GGA-PBE gives the monoclinic YSc2In2N5 (100) surface [C2/m] (film 9.4 angstroms in thickness) a computed E_g of 0.00 eV. LDA predicts that trigonal CrMoCN [P3m1] (remark: doubtful) has a computed E_g of 0.00 eV. GW (G0W0 from PBE) predicts that cubic Al4As3P [P-43m] has a computed E_g of 1.89 eV. LDA gives Mg_i (q = 0) in hexagonal Mg14AgSb [P-6m2] (32-atom host supercell, chemical potentials taken from the elemental phases) (remark: doubtful: it includes the strain energy of another functional's geometry) a defect formation energy of 1.09 eV. GGA-PBEsol predicts that Cs3RbBr2I2 [R-3m] has a lattice parameter a of 5.161 Å and a cell length c of 51.07 Å. PET-MAD-S 1.6 (machine-learned potential) gives the (101) surface of Zr2Al [I4/mcm] (4.2 Å film) a specific surface energy of 1.70 J/m2. PBEsol+D3(BJ) gives monoclinic SnGeS2Se2 [C2] (remark: doubtful) a directional harmonic mean hole mass ⟨1/m_h*⟩⁻¹ of 0.702 m0. optB88-vdW predicts that In2GaB2AlAs6 [Cm] has a cell volume per atom of 22.1 Å^3/atom. GGA-PBEsol predicts that anhydrite (calcium sulfate) [Cmcm] has a computed E_g (direct) of 6.576 eV. GGA-PBE predicts that the (010) surface of TiTaSiGe [Cm] (3.6 Å film) has a specific surface energy of 1.71 J/m2. vdW-DF-cx gives a nanosheet of monoclinic Mo4STe7 [Pm] (2-layer stack) (remark: doubtful) a WF of 4.49 eV. LDA (VWN) predicts that the (100) face of tetragonal GaSb (gallium antimonide) [I-4m2] (film 16.3 angstroms in thickness) (remark: doubtful: it includes the strain energy of another functional's geometry) has a specific surface energy of 0.52 J/m2.